DFT results

r2SCAN+rVV10 run on α-cristobalite SiO₂(101) surface with 4.9 single silanol groups per nm², band of the O-H stretch of OH bonded to Ga (2 modes per cell) at the reacting site before the step Ga-O-H* + HfCl4 → Ga-O-HfCl3* + HCl (earlier: GaMe3 binds at O-H and loses Me as CH4, then H2O replaces the grafted group's Me with OH, releasing CH4 (twice)), cell covering 1.6 square nanometres (remark: such values missed their lab check in r2SCAN+rVV10) finished: harmonic vibrational frequency of the band's lowest mode = 3814 cm^-1, harmonic wave number of the uppermost mode in the band = 3830 cm^-1, harmonic wavenumber ν̃ probed by a surface-normal electric field = 3824 cm^-1, harmonic frequency for in-plane polarization = 3819 cm^-1
r2SCAN run on a-In-Zn-O (cation ratio In:Zn = 5:1), In atom (bonded to 6 O; 3.59 Å from the defect) at interstitial H (charge -1; as H on metal; nearest metals In at 1.9 Å, In at 1.9 Å, In at 3.2 Å, In at 3.2 Å and In at 3.5 Å) (remark: not checked against measurements; a learned potential made the glass; usually not the lowest form at this charge; includes a lasting rearrangement of the glass; without the cell's charged background, about 0.2 eV higher per unit of positive charge; with the core hole its sign may differ) finished: initial-state In 1s binding energy relative to the average for indium in the defect-free film = -0.33 eV, defect-induced initial-state shift in the In 1s binding energy of the same atom = -0.18 eV
HSE06 run on amorphous InGaZnO4, O vacancy holding one H (charge 0; as H on metal; the missing O was bonded to 2 Ga and 1 Zn; nearest metals Ga at 1.7 Å, Ga at 1.8 Å, Zn at 2.0 Å, Zn at 3.8 Å and In at 3.8 Å) (remark: not checked against measurements; a learned potential made the glass; it may ionize in a larger cell) finished: energy measured from the midpoint of the two neighbouring charge states' energies (never thermodynamically stable if positive) = 0.91 eV
r2SCAN+rVV10 run on OH/NH-terminated β-Si₃N₄(0001) (6.0 OH/nm², 6.0 NH/nm²), etch step (*N)2Si(OH)2 + H2O(g) → (*N)Si(OH)3 + *NH (H2O breaking the Si-N back bond; once the site has reacted with 1 H2O; the site also has a dative bond to *NH2), computational cell spanning 1.50 nm² in the surface plane (remark: the surface is metastable, as it has a lower form) finished: ZPE(TS) − ZPE(adsorbed reactant) = -0.04 eV, zero-point energy correction to the TS energy with respect to the isolated reactants = 0.07 eV, ZPE correction to the reactant adsorption energy = 0.11 eV